Simulation summary

With PET-OMAD-S (machine-learned potential), we obtain for NbPt2Al (Fm-3m) an average volume per atom of 15.7 Å³ per atom.
Calculations on WSi4C5 (R3m) with GGA-PBEsol yield an average volume per atom of 10.8 Å³ per atom.
With SevenNet-0 (machine-learned potential), we obtain for Ag2CaGeO4 (I222) a wavenumber of the lowest-lying optical phonon at the Brillouin zone centre (negative if imaginary) of 50.07 cm-1.
With PET-OMat-S (machine-learned potential), we obtain for Ti3Pd2PtIn3 (P-62m) (+2.4% uniaxial strain along [0001]) an energy relative to the unstrained structure of 0.646 meV atom⁻¹ and a tension-positive uniaxial stress of 0.557 GPa.
With GGA-PBEsol, we obtain for Pt7Co (I4/mmm) ((001) biaxial strain, ε = +0.8%) an average volume per atom of 14.6 Å³ per atom.
Calculations on GaS2 (P-1) with r2SCAN+D3(BJ) yield a G_Hill of 15.62 GPa, a modulus of elasticity (Hill average) of 39.01 GPa and a VRH Poisson's ratio of 0.249.
Calculations on C22H19NOSe (P1) (P = 2 GPa) with MACE-MPA-0+D3(BJ) (machine-learned potential) (remark: without LO-TO splitting) yield a highest-frequency Γ mode without LO–TO splitting of 3193 cm-1.
Calculations on rhombohedral FeLaO3 with HSE (remark: doubtful) yield a theoretical bandgap of 1.92 eV.
With r²SCAN, we obtain for Zn3SeTe2 (Cc) a unit cell dimension a of 7.303 Å, a cell parameter along the b axis of 12.65 Å, a length of lattice vector c of 7.298 Å, a crystal density of 5.541 g/cm3, an average distance from each atom to its closest neighbor of 2.524 Å and a β angle of the conventional unit cell of 109.4 deg.
Calculations on ReNbS3Se (P3m1) with HSE yield a net spin moment of 0.17 μ_B/atom.
With r2SCAN+rVV10, we obtain for Al7Cu6Pt (P2/m) a formation energy from the elements of -0.31 eV atom⁻¹.
Calculations on ReRb2Cl6 (Fm-3m) with SCAN yield an average volume per atom of 27.1 Å³ per atom.